Computed values

* RbAu2PSe4 (I222), at 1.5 GPa: HISS volume 27.7 Å³ per atom
* LaNiGa (P-6m2): rSCAN computed band gap 0.00 eV
* Y2ScInN4 (Cmmm), -3% uniaxial strain along [010], other dimensions held: r2SCAN lowest optical phonon at the zone centre (negative if imaginary) 99.00 cm⁻¹
* Cs2GeF2Cl4 (I4/mmm): r2SCAN+D3(BJ)-ATM mean electron mass 0.76 electron masses
* Ti2AgCu (P4mm): PBEsol volume 15.1 Å³ per atom
* Sr3Sn2O7 (Cmmm), on the lattice of Ba3Sn2O7: PBEsol lowest optical phonon at the zone centre (negative if imaginary) -59.82 cm⁻¹, mean electronic relative permittivity 4.101, long-wavelength refractive index (mean over directions) 2.025
* ordered InTe0.5S2.5 (P1): r2SCAN static permittivity 16.3
* TlInCd2F4Cl2 (I4mm), at 1 GPa: DD-r2SCANH computed band gap 3.69 eV
* SnSi7 (Pmm2): AM05 computed smallest direct gap 0.330 eV
* Ca2Pt2Cd (Immm): HSE06 volume 22.6 Å³ per atom
* LuTi2Al2Ga2 (Imm2): PBEsol density of states within about 0.4 eV of the Fermi level 0.839 states/eV per atom, shear modulus (Hill average) 68.67 GPa, Young's modulus (Hill average) 169.2 GPa, highest zone-centre vibration of the computed cell 383.9 cm⁻¹, energy of mixing from LuTi2Ga4 and LuTi2Al4 in the I4/mmm structure -2.063 meV/atom, Poisson's ratio (Hill average) 0.232
* Cs3TlF4 (R3m), (0001) plane strained biaxially by +2%: PET-MAD-S 1.6 (machine-learned potential) volume 26.7 Å³ per atom
* Pd2In (Fd-3m): OFR2 volume 17.3 Å³ per atom
* ordered Sn0.5Ge0.5 (R-3m), (0001) plane strained biaxially by -2%: r2SCAN computed band gap 0.00 eV
* Ga5N4P (Imm2): GFN1-xTB (tight binding) lowest optical phonon at the zone centre (negative if imaginary) 74.30 cm⁻¹
* CsBiTe2 (R3m): r2SCAN energy of formation -0.73 eV per atom
* MgNiP (P4/nmm): LDA computed band gap 0.00 eV
* Zn2ScPd2 (C2/m), lattice parameters set to Mg2ScPd2 values: HSE06 (remark: without LO-TO splitting) top optical phonon 189 cm⁻¹
* LaAgPdIn (R3m): PBEsol bulk modulus 69 GPa
* Sr3As2 (P-3m1): vdW-DF3-opt2 lowest optical phonon at the zone centre (negative if imaginary) 88.70 cm⁻¹
* WRu3Si2 (P4/mmm): MS0 volume 13.0 Å³ per atom
* CsAgSeF6 (P312): TASK computed smallest direct gap 4.859 eV
* Au2ZrAl (P4/mmm): r2SCAN (remark: doubtful) density of states within about 0.2 eV of the Fermi level 0.610 states/eV per atom, mean Fermi velocity 5.939 10⁵ m/s
* ordered MgS0.5Se0.25Te0.25 (I-42m): PBEsol (remark: without LO-TO splitting) top optical phonon 311 cm⁻¹
* Hf2Sn (Cmmm): optB88-vdW lowest optical phonon at the zone centre (negative if imaginary) 73.27 cm⁻¹
* K3MgCoBiO6 (C2): HSE06 mean distance from Mg to its 6 nearest neighbours 2.169 Å, mean distance from Co to its 6 nearest neighbours 2.184 Å
* AlB3As4 (R3m): GFN1-xTB (tight binding) volume 15.0 Å³ per atom
* Pd5Ag3 (Cmmm): EAM (force field) lowest optical phonon at the zone centre (negative if imaginary) 79.34 cm⁻¹
* HgZn2CdSSe3 (Cm): r2SCANh computed band gap 1.32 eV
* BiAsO4 (I41/a), -0.5% biaxial strain in the (110) plane: r2SCAN lowest optical phonon at the zone centre (negative if imaginary) 77.59 cm⁻¹, mean electronic relative permittivity 4.971, long-wavelength refractive index (mean over directions) 2.230 [observed: unstrained BiAsO4 (β, I41/a): refractive index 2.2 (at 589 nm, only one index listed)]
* Ti2Si (P4/nmm): PBEsol resistivity at 300 K 43.4 μΩ cm
* Mg6La4CdAg (Fmm2): SevenNet-l3i5 (machine-learned potential) (remark: without LO-TO splitting) top optical phonon 211 cm⁻¹